Calculated properties

Crystal  Case  Functional  Remark  Harmonic wavenumber [cm-1]
α-cristobalite SiO2(101) with a single-silanol density of 4.9 nm⁻²  band of the bend of OH bonded to Hf and Si (mixed with the Si-O stretch of OH bonded to Si; one mode per cell) at the reacting site after the step O-Hf(OMe)3* → O-HfH(OMe)2* + H2C=O (earlier: Hf(OMe)4 monomer binds at O-H and loses OMe as MeOH), in-plane cell area of 1.6 nm²  DFT (PBEsol)  such values missed their lab check in r2SCAN+rVV10; another conformer than in r2SCAN+rVV10; the product may have lower forms  941